Computed values

metal-ferroelectric-metal stack of (001)-oriented P4mm BaTiO₃ and Pt(001) electrodes at zero bias, 17 cation planes thick, ending in BaO, fcc Pt strained to fit the film, abrupt single-domain model, with La in place of all the outermost cations at its top interface, polarized away from the top interface, reached by spontaneous reversal from the opposite polarity, planes counted from the interface that the polarization points away from by r2SCAN+rVV10 (remark: not checked against measurements) → density of states at the Fermi level in cation plane 7 2.3e-06 per eV per cation, density of states at the Fermi level in cation plane 8 4.1e-06 per eV per cation, density of states at the Fermi level in cation plane 9 1.8e-07 per eV per cation, density of states at the Fermi level in cation plane 10 3.6e-06 per eV per cation, density of states at the Fermi level in cation plane 11 1.1e-07 per eV per cation, density of states at the Fermi level in cation plane 12 4.9e-05 per eV per cation
short-circuited TiN(111)/wz-Al₀.₆₇Sc₀.₃₃N(0001)/TiN(111) heterostructure with each electrode terminated by its Ti plane, 8 cation planes thick, ordered alloy with zigzag chains of the rarer cation, rock-salt TiN strained to fit the film, abrupt single-domain model, with W in place of the metal of the electrode's first plane at its top interface, polarized away from the top interface, planes counted from the interface that the polarization points away from by r2SCAN+rVV10 (remark: not checked against measurements; the electrode is strained by up to 5.6%; an electrode reconstructed) → density of states at the Fermi level in cation plane 7 0.0090 per eV per cation, density of states at the Fermi level in cation plane 8 0.040 per eV per cation
a shorted capacitor of polar (Pca21) ZrO2 (001) between Ti-ended TiN(111) electrodes, 8 cation planes thick, rock-salt TiN strained to fit the film, abrupt single-domain model, polarization counted from cubic fluorite, with 1 O added for each outermost cation at its top interface, polarized away from the top interface, planes counted from the interface that the polarization points away from by r2SCAN+rVV10 (remark: not checked against measurements) → density of states at the Fermi level in cation plane 7 0.074 per eV per cation, density of states at the Fermi level in cation plane 8 0.23 per eV per cation
Mo(110)/w-Al₀.₆₇Sc₀.₃₃N(0001)/Mo(110) capacitor in short circuit, 8 cation planes thick, ordered alloy with zigzag chains of the rarer cation, bcc Mo strained to fit the film, abrupt single-domain model, polarized from bottom to top, with one N vacancy in the layer of cation plane 4 from the bottom, one per 83 Å², neutral cell, planes counted from the interface that the polarization points away from by r2SCAN+rVV10 (remark: not checked against measurements) → density of states at the Fermi level in cation plane 7 0.012 per eV per cation, density of states at the Fermi level in cation plane 8 0.057 per eV per cation
a shorted capacitor of polar (Pca21) Hf0.5Zr0.5O2 (001) between Ti-ended TiN(111) electrodes, 8 cation planes thick, ordered alloy, rock-salt TiN strained to fit the film, abrupt single-domain model, polarization counted from cubic fluorite, polarized from bottom to top, with one O moved from the film's outermost layer into the electrode at the top interface, one per 79 Å², neutral cell, planes counted from the interface that the polarization points away from by r2SCAN+rVV10 (remark: not checked against measurements; an electrode reconstructed; the defect may be spread over several sites; the film became distorted at an interface) → density of states at the Fermi level in cation plane 7 0.076 per eV per cation, density of states at the Fermi level in cation plane 8 0.23 per eV per cation
a shorted capacitor of tetragonal (P4mm) PbZr0.5Ti0.5O3 (001) between Cr(001) electrodes, 17 cation planes thick, ending in PbO, ordered alloy, bcc Cr strained to fit the film, abrupt single-domain model, planes counted from the interface that the polarization points away from by r2SCAN+rVV10 (remark: not checked against measurements) → density of states at the Fermi level in cation plane 7 0.00049 per eV per cation, density of states at the Fermi level in cation plane 8 0.00019 per eV per cation, density of states at the Fermi level in cation plane 9 9.3e-05 per eV per cation, density of states at the Fermi level in cation plane 10 7.9e-05 per eV per cation, density of states at the Fermi level in cation plane 11 7.3e-05 per eV per cation, density of states at the Fermi level in cation plane 12 9.8e-05 per eV per cation
metal-ferroelectric-metal stack of (001)-oriented P4mm PbZr₀.₅Ti₀.₅O₃ and Au(001) electrodes at zero bias, 17 cation planes thick, ending in (Zr,Ti)O2, ordered alloy, fcc Au strained to fit the film, abrupt single-domain model, planes counted from the interface that the polarization points away from by r2SCAN+rVV10 (remark: not checked against measurements) → density of states at the Fermi level in cation plane 7 1.2e-06 per eV per cation, density of states at the Fermi level in cation plane 8 8.9e-08 per eV per cation, density of states at the Fermi level in cation plane 9 6.9e-07 per eV per cation, density of states at the Fermi level in cation plane 10 1.2e-07 per eV per cation, density of states at the Fermi level in cation plane 11 1e-05 per eV per cation, density of states at the Fermi level in cation plane 12 2.6e-06 per eV per cation
a shorted capacitor of polar (Pca21) HfO2 (001) between Ti-ended TiN(111) electrodes, 8 cation planes thick, rock-salt TiN strained to fit the film, abrupt single-domain model, polarization counted from cubic fluorite, with 1/2 O removed and 1/2 N added for each outermost cation at its top interface, polarized toward the top interface, planes counted from the interface that the polarization points away from by r2SCAN+rVV10 (remark: not checked against measurements) → density of states at the Fermi level in cation plane 7 0.10 per eV per cation, density of states at the Fermi level in cation plane 8 0.40 per eV per cation
ferroelectric Pca2_1 Hf₀.₅Zr₀.₅O₂(001) film sandwiched between Mo(110) electrodes under short-circuit conditions, 8 cation planes thick, ordered alloy, bcc Mo strained to fit the film, abrupt single-domain model, polarization counted from cubic fluorite, with Sc in place of all the outermost cations and 1/2 O removed for each outermost cation at its top interface, polarized toward the top interface, planes counted from the interface that the polarization points away from by r2SCAN+rVV10 (remark: not checked against measurements; the film became distorted at an interface) → density of states at the Fermi level in cation plane 7 0.011 per eV per cation, density of states at the Fermi level in cation plane 8 0.12 per eV per cation